* InGaZnO₄ with an amorphous structure, metal with a share of the trapped electrons at interstitial H (charge -1; with two electrons trapped on metals): r2SCAN meta-GGA (remark: such values missed their lab check; a learned potential made the glass; some sites may ionize in a larger cell; some sites aren't minima in HSE06; most sites include a lasting rearrangement of the glass; most sites are probably less stable than at charge +1) ⁶⁷Zn nuclear quadrupole coupling constant C_Q (mean absolute value, 23 sites with Zn in that position) 22.7 MHz, smallest absolute ⁶⁷Zn NQCC (C_Q) of 23 sites with Zn in that position 12.1 MHz, unsigned ⁶⁷Zn QCC (C_Q), max. over 23 Zn sites 47.0 MHz, 1σ spread in the magnitude of C_Q(⁶⁷Zn) across 23 Zn sites 8.7 MHz, size of the quadrupole coupling C_Q of ⁶⁷Zn (mean over the 19 sites where it's bonded to 3 O) 22.8 MHz, size of the quadrupole coupling C_Q of ⁶⁷Zn (mean over the 3 sites where it's bonded to 4 O) 15.9 MHz
* amorphous In-Ga-Zn oxide (In:Ga:Zn = 1:1:2), metal with a share of the trapped electrons at an O vacancy holding one H (charge -1; with two electrons trapped on metals): LAK on r2SCAN geometries (remark: such values missed their lab check; a learned potential made the glass; most sites may ionize in a larger cell; some sites include a lasting rearrangement of the glass; most sites are probably less stable than at charge +1) ⁶⁷Zn nuclear quadrupole coupling constant C_Q (mean absolute value, 6 sites with Zn in that position) 23.9 MHz, smallest absolute ⁶⁷Zn NQCC (C_Q) of 6 sites with Zn in that position 14.1 MHz, unsigned ⁶⁷Zn QCC (C_Q), max. over 6 Zn sites 38.1 MHz, 1σ spread in the magnitude of C_Q(⁶⁷Zn) across 6 Zn sites 8.1 MHz
* amorphous InZnO_x (In/Zn = 1/1), metal with a share of the trapped electrons at an O vacancy (charge 0): HSE06 on r2SCAN geometries (remark: such values missed their lab check; a learned potential made the glass; some sites may ionize in a larger cell; some sites aren't minima in HSE06; some sites include a lasting rearrangement of the glass) ⁶⁷Zn nuclear quadrupole coupling constant C_Q (mean absolute value, 8 sites with Zn in that position) 29.5 MHz, smallest absolute ⁶⁷Zn NQCC (C_Q) of 8 sites with Zn in that position 4.1 MHz, unsigned ⁶⁷Zn QCC (C_Q), max. over 8 Zn sites 56.1 MHz, 1σ spread in the magnitude of C_Q(⁶⁷Zn) across 8 Zn sites 17.3 MHz
* amorphous GaZnO_x (Ga/Zn = 1/2), nearest metal to an H on metal at interstitial H (charge -1): LAK on r2SCAN geometries (remark: such values missed their lab check; a learned potential made the glass; some sites include a lasting rearrangement of the glass; most sites probably have a lower form) ⁶⁷Zn nuclear quadrupole coupling constant C_Q (mean absolute value, 6 sites with Zn in that position) 21.8 MHz, smallest absolute ⁶⁷Zn NQCC (C_Q) of 6 sites with Zn in that position 17.1 MHz, unsigned ⁶⁷Zn QCC (C_Q), max. over 6 Zn sites 26.2 MHz, 1σ spread in the magnitude of C_Q(⁶⁷Zn) across 6 Zn sites 4.0 MHz
* amorphous In-Ga-Zn-O (In:Ga:Zn = 1:1:4), nearest metal to an H on metal at interstitial H (charge -1): LAK on r2SCAN geometries (remark: such values missed their lab check; a learned potential made the glass; some sites include a lasting rearrangement of the glass; most sites probably have a lower form) ⁶⁷Zn nuclear quadrupole coupling constant C_Q (mean absolute value, 10 sites with Zn in that position) 21.1 MHz, smallest absolute ⁶⁷Zn NQCC (C_Q) of 10 sites with Zn in that position 9.6 MHz, unsigned ⁶⁷Zn QCC (C_Q), max. over 10 Zn sites 36.7 MHz, 1σ spread in the magnitude of C_Q(⁶⁷Zn) across 10 Zn sites 8.6 MHz, absolute ⁷¹Ga C_Q (mean of 4 sites where that metal is Ga) 23.9 MHz, ⁷¹Ga QCC magnitude (C_Q), min. of 4 sites where the metal is Ga 20.5 MHz
* amorphous In-Ga-Zn-O (In:Ga:Zn = 2:1:2), metal with a share of the trapped electrons at an O vacancy (charge 0): LAK on r2SCAN geometries (remark: such values missed their lab check; a learned potential made the glass; some sites may ionize in a larger cell) ⁶⁷Zn nuclear quadrupole coupling constant C_Q (mean absolute value, 7 sites with Zn in that position) 23.3 MHz, smallest absolute ⁶⁷Zn NQCC (C_Q) of 7 sites with Zn in that position 15.3 MHz, unsigned ⁶⁷Zn QCC (C_Q), max. over 7 Zn sites 37.7 MHz, 1σ spread in the magnitude of C_Q(⁶⁷Zn) across 7 Zn sites 7.5 MHz, absolute ⁷¹Ga C_Q (mean of 11 sites where that metal is Ga) 19.9 MHz, ⁷¹Ga QCC magnitude (C_Q), min. of 11 sites where the metal is Ga 11.3 MHz
* amorphous In-Ga-Zn-O (In:Ga:Zn = 4:2:3), metal with a share of the trapped electrons at interstitial H (charge -1; with two electrons trapped on metals): r2SCAN meta-GGA (remark: such values missed their lab check; a learned potential made the glass; most sites may ionize in a larger cell; some sites include a lasting rearrangement of the glass; most sites are probably less stable than at charge +1) ⁶⁷Zn nuclear quadrupole coupling constant C_Q (mean absolute value, 5 sites with Zn in that position) 18.5 MHz, smallest absolute ⁶⁷Zn NQCC (C_Q) of 5 sites with Zn in that position 9.2 MHz, unsigned ⁶⁷Zn QCC (C_Q), max. over 5 Zn sites 29.0 MHz, 1σ spread in the magnitude of C_Q(⁶⁷Zn) across 5 Zn sites 7.5 MHz
* amorphous In-Ga-Zn-O (In:Ga:Zn = 2:1:1), metal atom (of those within 4 Å) whose 1s level changes most at an O vacancy (charge +2): HSE06 on r2SCAN geometries (remark: such values missed their lab check; a learned potential made the glass; some sites aren't minima in HSE06; most sites include a lasting rearrangement of the glass) ⁶⁷Zn nuclear quadrupole coupling constant C_Q (mean absolute value, 9 sites with Zn in that position) 32.2 MHz, smallest absolute ⁶⁷Zn NQCC (C_Q) of 9 sites with Zn in that position 17.8 MHz, unsigned ⁶⁷Zn QCC (C_Q), max. over 9 Zn sites 60.6 MHz, 1σ spread in the magnitude of C_Q(⁶⁷Zn) across 9 Zn sites 15.2 MHz
* amorphous In-Ga-Zn-O (In:Ga:Zn = 5:1:3), metal with a share of the trapped electrons at interstitial H (charge -1; with two electrons trapped on metals): r2SCAN meta-GGA (remark: such values missed their lab check; a learned potential made the glass; most sites may ionize in a larger cell; most sites include a lasting rearrangement of the glass; most sites are probably less stable than at charge +1) ⁶⁷Zn nuclear quadrupole coupling constant C_Q (mean absolute value, 5 sites with Zn in that position) 20.7 MHz, smallest absolute ⁶⁷Zn NQCC (C_Q) of 5 sites with Zn in that position 17.7 MHz, unsigned ⁶⁷Zn QCC (C_Q), max. over 5 Zn sites 22.8 MHz, 1σ spread in the magnitude of C_Q(⁶⁷Zn) across 5 Zn sites 2.5 MHz
* amorphous In-Ga-Zn-O (In:Ga:Zn = 10:1:1), metal atom (of those within 4 Å) whose 1s level changes most at interstitial H (charge +1): HSE06 on r2SCAN geometries (remark: such values missed their lab check; a learned potential made the glass) ⁶⁷Zn nuclear quadrupole coupling constant C_Q (mean absolute value, 5 sites with Zn in that position) 23.5 MHz, smallest absolute ⁶⁷Zn NQCC (C_Q) of 5 sites with Zn in that position 13.1 MHz, unsigned ⁶⁷Zn QCC (C_Q), max. over 5 Zn sites 36.4 MHz, 1σ spread in the magnitude of C_Q(⁶⁷Zn) across 5 Zn sites 9.2 MHz